Simulation summary

compound, space group, case, method, enthalpy of formation [eV/atom]
ordered RbI0.8Br0.2, I4/m, -, r2SCAN+rVV10, -1.8
sodium bismuth sulfide (NaBiS2), R-3m, no spin, GGA-PBE, -0.8
intermetallic ZrMnCoNi, F-43m, -, r²SCAN, -0.3
LaNCl, C2/m, -, r2SCAN+rVV10, -2.0